Ta in an interstitial position (Taᵢ) in alpha-aluminum(III) oxide (charge +1, spin 1, about S6 symmetry, nucleus: Al with 6 O at 1.85 to 1.98 Å, 5.15 Å from the atom with the most spin, mean of 6 alike) was studied in PBEsol on HSE06 geometries (remark: the isotropic part lacks core polarization), where its ²⁷Al Fermi contact coupling A_iso equals 0.99 MHz and its ²⁷Al dipolar hyperfine coupling b (A∥ = a_iso + 2b) equals 0.19 MHz.
Within hybrid DFT (HSE06), a complex of Be incorporated on the Al sublattice and a N monovacancy (Be_Al–V_N) in wurtzite aluminium nitride (charge -1, spin 1/2, about Cs symmetry, nucleus: Al with 4 N at 1.86 to 1.91 Å, 5.86 Å from the atom with the most spin, mean of 2 alike) (remark: the isotropic part lacks core polarization) is found to have a ²⁷Al Fermi contact coupling A_iso of 16.0 MHz and a ²⁷Al dipolar hyperfine coupling b (A∥ = a_iso + 2b) of 1.41 MHz.